Task: estimate the r2SCAN shifted to the HSE06 gap + spin-orbit coupling result for BiMgRbTe₃ in P2₁/m.
Answer: calculated absorption onset energy minus bandgap 0.12 eV, direct absorption onset at α = 10 μm⁻¹ 1.60 eV, optical absorption coefficient for vertical transitions at a wavelength of 589 nm 16 per μm and ideal solar cell efficiency for a 0.5 μm thick absorber with direct absorption only 29.6 %

Task: estimate the r2SCAN+rVV10 shifted to the HSE06 gap result for defect chalcopyrite CdIn2Te4 in I-4.
Answer: calculated absorption onset energy minus bandgap 0.05 eV, direct absorption onset at α = 10 μm⁻¹ 2.52 eV, optical absorption coefficient for vertical transitions at a wavelength of 589 nm 4.4 per μm and ideal solar cell efficiency for a 0.5 μm thick absorber with direct absorption only 27.1 %

Task: estimate the r2SCAN+U+rVV10 shifted to the HSE06 gap result for Cl₆HgMnTl₂ in C2/m.
Answer: calculated absorption onset energy minus bandgap 0.81 eV, direct absorption onset at α = 10 μm⁻¹ 3.61 eV, optical absorption coefficient for vertical transitions at a wavelength of 589 nm 0.00 per μm and ideal solar cell efficiency for a 0.5 μm thick absorber with direct absorption only 4.3 %

Q: What does r2SCAN+rVV10 shifted to the HSE06 gap give for Cd₄MgS₅ in I-4?
A: The calculated absorption onset energy minus bandgap is 0.02 eV, the direct absorption onset at α = 10 μm⁻¹ is 3.71 eV, the optical absorption coefficient for vertical transitions at a wavelength of 589 nm is 0.00 per μm and the ideal solar cell efficiency for a 0.5 μm thick absorber with direct absorption only is 10.3 %.

Q: What does r2SCAN+rVV10 shifted to the HSE06 gap give for In₂MnS₃Se in P1?
A: The calculated absorption onset energy minus bandgap is 0.10 eV, the direct absorption onset at α = 10 μm⁻¹ is 3.31 eV, the optical absorption coefficient for vertical transitions at a wavelength of 589 nm is 0.00 per μm and the ideal solar cell efficiency for a 0.5 μm thick absorber with direct absorption only is 12.5 %.

Task: estimate the r2SCAN shifted to the HSE06 gap result for CuEuFSe in P4/nmm.
Answer: calculated absorption onset energy minus bandgap 0.22 eV, direct absorption onset at α = 10 μm⁻¹ 3.00 eV, optical absorption coefficient for vertical transitions at a wavelength of 589 nm 0.79 per μm and ideal solar cell efficiency for a 0.5 μm thick absorber with direct absorption only 16.5 %

Q: What does r2SCAN shifted to the HSE06 gap give for FOTl in Pnma?
A: The calculated absorption onset energy minus bandgap is 0.51 eV, the direct absorption onset at α = 10 μm⁻¹ is 3.16 eV, the optical absorption coefficient for vertical transitions at a wavelength of 589 nm is 0.026 per μm and the ideal solar cell efficiency for a 0.5 μm thick absorber with direct absorption only is 14.0 %.

Q: What does r2SCAN+rVV10 shifted to the HSE06 gap give for HfTe6Cl6 in Pbcm?
A: The calculated absorption onset energy minus bandgap is 0.08 eV, the direct absorption onset at α = 10 μm⁻¹ is 1.98 eV, the optical absorption coefficient for vertical transitions at a wavelength of 589 nm is 18 per μm and the ideal solar cell efficiency for a 0.5 μm thick absorber with direct absorption only is 23.4 %.

Task: estimate the r2SCAN+rVV10 shifted to the HSE06 gap result for AgDyRaS₃ in C2/m (remark: 4f levels left out).
Answer: calculated absorption onset energy minus bandgap 0.68 eV, direct absorption onset at α = 10 μm⁻¹ 3.51 eV, optical absorption coefficient for vertical transitions at a wavelength of 589 nm 0.010 per μm and ideal solar cell efficiency for a 0.5 μm thick absorber with direct absorption only 10.9 %

Q: What does r2SCAN+rVV10 shifted to the HSE06 gap give for In₃LaSe₆ in P2₁/m?
A: The calculated absorption onset energy minus bandgap is 0.27 eV, the direct absorption onset at α = 10 μm⁻¹ is 2.23 eV, the optical absorption coefficient for vertical transitions at a wavelength of 589 nm is 7.5 per μm and the ideal solar cell efficiency for a 0.5 μm thick absorber with direct absorption only is 24.7 %.

Task: estimate the r2SCAN shifted to the HSE06 gap result for O₁₃Pb₄Pt₂Sb₂ in Imm2.
Answer: calculated absorption onset energy minus bandgap 0.89 eV, direct absorption onset at α = 10 μm⁻¹ 2.86 eV, optical absorption coefficient for vertical transitions at a wavelength of 589 nm 0.50 per μm and ideal solar cell efficiency for a 0.5 μm thick absorber with direct absorption only 14.2 %

Task: estimate the r2SCAN+U shifted to the HSE06 gap result for AuV2O6 in P-1.
Answer: calculated absorption onset energy minus bandgap 0.08 eV, direct absorption onset at α = 10 μm⁻¹ 1.67 eV, optical absorption coefficient for vertical transitions at a wavelength of 589 nm 0.00 per μm and ideal solar cell efficiency for a 0.5 μm thick absorber with direct absorption only 20.3 %

Q: What does r2SCAN+rVV10 shifted to the HSE06 gap give for CrS₄U in P2/m?
A: The calculated absorption onset energy minus bandgap is 0.78 eV, the direct absorption onset at α = 10 μm⁻¹ is 2.60 eV, the optical absorption coefficient for vertical transitions at a wavelength of 589 nm is 0.28 per μm and the ideal solar cell efficiency for a 0.5 μm thick absorber with direct absorption only is 12.2 %.

Q: What does r2SCAN shifted to the HSE06 gap + spin-orbit coupling give for Cs3BiPa2O9 in P-3m1?
A: The calculated absorption onset energy minus bandgap is 0.38 eV, the direct absorption onset at α = 10 μm⁻¹ is 2.71 eV, the optical absorption coefficient for vertical transitions at a wavelength of 589 nm is 0.00 per μm and the ideal solar cell efficiency for a 0.5 μm thick absorber with direct absorption only is 8.2 %.

Task: estimate the r2SCAN shifted to the HSE06 gap + spin-orbit coupling result for Ba₅Bi₄ in Cmce.
Answer: calculated absorption onset energy minus bandgap 0.29 eV, direct absorption onset at α = 10 μm⁻¹ 1.26 eV, optical absorption coefficient for vertical transitions at a wavelength of 589 nm 31 per μm and ideal solar cell efficiency for a 0.5 μm thick absorber with direct absorption only 4.0 %

Task: estimate the r2SCAN+rVV10 shifted to the HSE06 gap result for Ag₂KPSe₄ in I-42m.
Answer: calculated absorption onset energy minus bandgap 1.25 eV, direct absorption onset at α = 10 μm⁻¹ 2.86 eV, optical absorption coefficient for vertical transitions at a wavelength of 589 nm 0.060 per μm and ideal solar cell efficiency for a 0.5 μm thick absorber with direct absorption only 6.2 %

Q: What does r2SCAN shifted to the HSE06 gap give for O₅RuSr₂ in Pnma?
A: The calculated absorption onset energy minus bandgap is 0.01 eV, the direct absorption onset at α = 10 μm⁻¹ is 1.64 eV and the ideal solar cell efficiency for a 0.5 μm thick absorber with direct absorption only is 31.2 %.

Q: What does r2SCAN+rVV10 shifted to the HSE06 gap give for CrK₂S₃ in C2/c?
A: The calculated absorption onset energy minus bandgap is 0.07 eV, the direct absorption onset at α = 10 μm⁻¹ is 2.11 eV, the optical absorption coefficient for vertical transitions at a wavelength of 589 nm is 9.9 per μm and the ideal solar cell efficiency for a 0.5 μm thick absorber with direct absorption only is 30.8 %.

Task: estimate the r2SCAN+U+rVV10 shifted to the HSE06 gap result for Br₃Cl₃MoRb in Cm.
Answer: calculated absorption onset energy minus bandgap 0.00 eV, direct absorption onset at α = 10 μm⁻¹ 1.44 eV, optical absorption coefficient for vertical transitions at a wavelength of 589 nm 15 per μm and ideal solar cell efficiency for a 0.5 μm thick absorber with direct absorption only 33.0 %

Q: What does r2SCAN+rVV10 shifted to the HSE06 gap give for MoSe4Br in P-1?
A: The calculated absorption onset energy minus bandgap is 0.30 eV, the direct absorption onset at α = 10 μm⁻¹ is 2.38 eV, the optical absorption coefficient for vertical transitions at a wavelength of 589 nm is 1.1 per μm and the ideal solar cell efficiency for a 0.5 μm thick absorber with direct absorption only is 18.2 %.

Q: What does r2SCAN shifted to the HSE06 gap give for Hf3Ni4Bi2Sb2 in I-42m?
A: The calculated absorption onset energy minus bandgap is 0.81 eV, the direct absorption onset at α = 10 μm⁻¹ is 1.59 eV, the optical absorption coefficient for vertical transitions at a wavelength of 589 nm is 49 per μm and the ideal solar cell efficiency for a 0.5 μm thick absorber with direct absorption only is 8.0 %.

Task: estimate the r2SCAN shifted to the HSE06 gap result for INiO₆Sr in C2.
Answer: calculated absorption onset energy minus bandgap 0.12 eV, direct absorption onset at α = 10 μm⁻¹ 2.61 eV, optical absorption coefficient for vertical transitions at a wavelength of 589 nm 0.00 per μm and ideal solar cell efficiency for a 0.5 μm thick absorber with direct absorption only 9.0 %

Q: What does r2SCAN shifted to the HSE06 gap give for O₆RhSbSr₂ in P2₁/c?
A: The calculated absorption onset energy minus bandgap is 0.25 eV, the direct absorption onset at α = 10 μm⁻¹ is 2.62 eV, the optical absorption coefficient for vertical transitions at a wavelength of 589 nm is 0.34 per μm and the ideal solar cell efficiency for a 0.5 μm thick absorber with direct absorption only is 15.9 %.

Q: What does r2SCAN+rVV10 shifted to the HSE06 gap give for Cl₂PdSe₂ in C2/m?
A: The calculated absorption onset energy minus bandgap is 0.10 eV, the direct absorption onset at α = 10 μm⁻¹ is 1.03 eV, the optical absorption coefficient for vertical transitions at a wavelength of 589 nm is 49 per μm and the ideal solar cell efficiency for a 0.5 μm thick absorber with direct absorption only is 17.0 %.